Computed values

With r2SCAN+rVV10, we obtain for a shorted capacitor of polar (Pca21) Hf0.5Zr0.5O2 (001) between Mo(110) electrodes (8 cation planes thick, ordered alloy, bcc Mo strained to fit the film, single domain, polarization counted from cubic fluorite, with Ge in place of all the outermost cations at its top interface, polarized toward the top interface, at the interface that the polarization points toward) (remark: not checked against measurements; an interface reacted) a density of atomic contacts across the interface between film-side O and electrode-side Mo of 17.7 per nm², a minimum distance between O in the film and Mo in the electrode of 1.99 Å, an average contact length d$_{avg}$ from oxygen in the film to molybdenum in the electrode of 2.12 Å, a density of atomic contacts across the interface between film-side Ge and electrode-side Mo of 17.7 per nm², a minimum distance between Ge in the film and Mo in the electrode of 2.48 Å and an average contact length d$_{avg}$ from germanium in the film to molybdenum in the electrode of 2.85 Å.